First-principles data

HSE06@PBE predicts that H4SnN2F2 in C2/m (+2.25% shear strain between [001] and [010]) has a calculated band gap of 4.59 eV.
GW (G0W0 from PBE) predicts that ordered Ge0.2Si0.8C in #156 has a calculated band gap of 2.28 eV.
HSE06@PBE gives Al2PAs in R3m a calculated band gap of 2.05 eV.
DFT (r2SCAN) gives AlAuO12Sb4 in #10 (+1.6% equibiaxial strain in (010), other strain components zero) a calculated band gap of 0.00 eV.
DFT (r2SCAN) gives MgSe3Zn2 in #156 a calculated band gap of 2.11 eV.
WC predicts that rock-salt HgS in #225 has a calculated band gap of 0.00 eV. Measurements on HgS (P3121) find a band gap of 2.1 eV (red form).
hybrid DFT (HSE06) predicts that HfO4Sn in #115 (cell parameters taken from HfTiO4) has a calculated band gap of 3.59 eV.
DFT-PBEsol gives rutile SnO2 in P42/mnm a calculated band gap of 1.14 eV. Measurements on it find a band gap of 3.5 eV (n-type electrode).
LDA (VWN) gives ordered Hf0.25Ti0.75N in #65 (+1% equibiaxial strain in (001)) a calculated band gap of 0.00 eV.
DFT (LDA) predicts that I6PbSnTl2 in #123 has a calculated band gap of 0.46 eV.
hybrid DFT (HSE06) gives Al6As3PSb2 in #25 a calculated band gap of 1.52 eV.
DFT-PBEsol predicts that MgO3Ti perovskite in #62 has a calculated band gap of 2.47 eV. In the lab, MgO3Ti (geikielite, R-3) shows a band gap of 3.7 eV.
DFT (r2SCAN) predicts that W2Ta2Se3Te5 in P3m1 has a calculated band gap of 0.00 eV.
TPSS gives Ge-II a calculated band gap of 0.00 eV.
DFT-PBE predicts that BaCdFeH6 in #216 has a calculated band gap of 1.60 eV.
DFT-PBE predicts that a sheet of HfSe4Ta (in-plane uniaxial ε = -2%, ⊥ shortest lattice translation) has a calculated band gap of 0.00 eV.
PBE0@PBE gives As2BaO8Pb2 in #1 (+2% equibiaxial strain in (010), other strain components zero) a calculated band gap of 5.44 eV.
DFT-PBEsol predicts that Ba3P in P63/mcm (at 2 GPa) has a calculated band gap of 0.00 eV.
DFT-PBEsol predicts that rutile O2W (+2.4% equibiaxial strain in (001), other strain components zero) has a calculated band gap of 0.00 eV.
optB88-vdW predicts that HfZrSnS6 in P3m1 (-1% biaxial strain in the (0001) plane) has a calculated band gap of 0.71 eV.
HSE06@PBE predicts that pyrite-type RuS2 in #205 has a calculated band gap of 1.52 eV. In experiments on RuS2 (Pa-3), the band gap is 1.4 eV (laurite, approximate value).
PBE+D3(BJ) gives rock-salt AsSn a calculated band gap of 0.00 eV.
HSE06@PBE gives wurtzite ZnO in P63mc a calculated band gap of 2.45 eV. Experimentally, it has a band gap of 3.3 eV (adamantine, 300 K).
hybrid DFT (HSE06) gives Ge3HfO8 in #71 (cell parameters taken from HfTi3O8) a calculated band gap of 2.58 eV.